Calculated properties

GaN (wurtzite, compensated vacancies, cation sites 4.17% vacant, N sites 4.17% vacant), Ga$_{46}$N$_{46}$ cell at its equilibrium lattice parameters by r²SCAN+rVV10 → Bader charge of Ga (average) 1.66 e, Bader charge of N (average) -1.66 e
Mg-Sn co-doped wurtzite GaN with 8.33% Mg and 8.33% Sn on the cation sites, zero stress, one Ga$_{40}$Mg$_{4}$Sn$_{4}$N$_{48}$ special quasirandom structure (SQS) by r²SCAN+rVV10 → Bader charge of Ga (average) 1.66 e, Bader charge of Mg (average) 1.70 e, Bader charge of Sn (average) 2.04 e, Bader charge of N (average) -1.69 e